clean Si(001)-2x1, reaction SbH3(g) → SbH2* + H* (dissociative adsorption) at neighbouring atoms of two dimers in one row (bare Si and bare Si), 2.36 nm² cell by RPBE//r2SCAN+rVV10 (remark: not checked against measurements) -> adsorption energy prior to reaction, negative for binding -0.21 eV
α-cristobalite SiO₂(101) with single silanols (one OH per surface Si) at 4.9 per nm², reaction Hf-O-H* + SiCl4 → Hf-O-SiCl3* + HCl (next cycle's ligand exchange; following O-H* + HfCl4 → O-HfCl3* + HCl and then O-HfCl3* + H2O → O-HfCl2(OH)* + HCl and then O-HfCl2(OH)* + H2O → O-HfCl(OH)2* + HCl and then O-HfCl(OH)2* + H2O → O-Hf(OH)3* + HCl; the grafted Hf is bonded to one O and one OH of the surface), 1.63 nm² cell by RPBE//r2SCAN+rVV10 (remark: not checked against measurements) -> adsorption energy prior to reaction, negative for binding 0.47 eV, overall reaction energy, from separated reactants to separated products -0.10 eV, reaction energy at the most stable site found, from separated reactants to separated products -0.16 eV, reaction energy ΔE, separated reactants → adsorbed products (before desorption) -0.27 eV, ΔE_des of the gaseous product 0.17 eV